Calculations on N_O-Sn_Hf in baddeleyite-type HfO₂ with r2SCAN (remark: some electrons of N_O–Sn_Hf(-3) may be the host's own) yield a metastable (-2/-3) CTL above the VBM of 4.11 eV.